{"formula": "Cu3Ag2F8", "sg": "P-1, no. 2", "xc": "r²SCAN+U", "average Bader volume per Ag atom [Å3]": 20.8, "average Bader volume per Cu atom [Å3]": 9.1, "average Bader volume per F atom [Å3]": 13.5}
{"formula": "BiY2S", "sg": "R-3m, no. 166", "xc": "r²SCAN+rVV10", "average Bader volume per Y atom [Å3]": 16.4, "average Bader volume per Bi atom [Å3]": 40.8, "average Bader volume per S atom [Å3]": 29.2}
{"formula": "Bi5Au6", "sg": "Cmmm, no. 65", "xc": "DFT (r2SCAN)", "average Bader volume per Au atom [Å3]": 23.3, "average Bader volume per Bi atom [Å3]": 25.1}
{"formula": "La6As2PS3", "sg": "C2/m", "xc": "r²SCAN+rVV10", "average Bader volume per La atom [Å3]": 22.7, "average Bader volume per As atom [Å3]": 33.8, "average Bader volume per P atom [Å3]": 32.1, "average Bader volume per S atom [Å3]": 29.6}
{"formula": "Au8VMg2", "sg": "C2/m, no. 12", "xc": "DFT (r2SCAN)", "average Bader volume per Mg atom [Å3]": 5.5, "average Bader volume per V atom [Å3]": 10.9, "average Bader volume per Au atom [Å3]": 20.9}
{"formula": "elpasolite ErNaRb2F6", "xc": "DFT (r2SCAN)", "average Bader volume per Rb atom [Å3]": 25.5, "average Bader volume per Na atom [Å3]": 7.7, "average Bader volume per Er atom [Å3]": 12.2, "average Bader volume per F atom [Å3]": 16.4}
{"formula": "K6Hg2O", "sg": "Fm-3m", "xc": "DFT (r2SCAN)", "average Bader volume per K atom [Å3]": 29.2, "average Bader volume per Hg atom [Å3]": 73.6, "average Bader volume per O atom [Å3]": 20.9}
{"formula": "LaBiAl2O6", "sg": "Imm2", "xc": "DFT (r2SCAN)", "average Bader volume per La atom [Å3]": 16.7, "average Bader volume per Bi atom [Å3]": 16.4, "average Bader volume per Al atom [Å3]": 3.1, "average Bader volume per O atom [Å3]": 11.8}
{"formula": "Ga8Pd3Ca3", "sg": "Immm, no. 71", "xc": "DFT (r2SCAN)", "average Bader volume per Ca atom [Å3]": 13.6, "average Bader volume per Pd atom [Å3]": 21.2, "average Bader volume per Ga atom [Å3]": 19.5}
{"formula": "NbZnSr2O6", "sg": "C2/m, no. 12", "xc": "DFT (r2SCAN)", "average Bader volume per Sr atom [Å3]": 15.9, "average Bader volume per Zn atom [Å3]": 7.8, "average Bader volume per Nb atom [Å3]": 8.7, "average Bader volume per O atom [Å3]": 12.9}
{"formula": "IrSc2Ge3", "sg": "Cm, no. 8", "xc": "DFT (r2SCAN)", "average Bader volume per Sc atom [Å3]": 11.5, "average Bader volume per Ir atom [Å3]": 24.5, "average Bader volume per Ge atom [Å3]": 19.6}
{"formula": "AlCaKTe3", "sg": "Cmcm, no. 63", "xc": "r²SCAN+rVV10", "average Bader volume per K atom [Å3]": 23.0, "average Bader volume per Ca atom [Å3]": 14.5, "average Bader volume per Al atom [Å3]": 8.7, "average Bader volume per Te atom [Å3]": 52.7}
{"formula": "AlPtSc2S", "sg": "P4/nmm, no. 129", "xc": "DFT (r2SCAN)", "average Bader volume per Sc atom [Å3]": 11.0, "average Bader volume per Pt atom [Å3]": 33.8, "average Bader volume per Al atom [Å3]": 7.9, "average Bader volume per S atom [Å3]": 25.9}
{"formula": "NpScNa2S4", "sg": "P2/m, no. 10", "xc": "DFT (r2SCAN)", "average Bader volume per Na atom [Å3]": 9.3, "average Bader volume per Sc atom [Å3]": 10.6, "average Bader volume per Np atom [Å3]": 20.3, "average Bader volume per S atom [Å3]": 31.8}
{"formula": "Fe2VTa", "sg": "P4/mmm, no. 123", "xc": "DFT (r2SCAN)", "average Bader volume per Ta atom [Å3]": 15.0, "average Bader volume per V atom [Å3]": 10.6, "average Bader volume per Fe atom [Å3]": 14.2}
{"formula": "Sn2NpCs3Te6", "sg": "C2/m, no. 12", "xc": "r²SCAN+rVV10", "average Bader volume per Cs atom [Å3]": 40.7, "average Bader volume per Np atom [Å3]": 22.7, "average Bader volume per Sn atom [Å3]": 25.3, "average Bader volume per Te atom [Å3]": 46.8}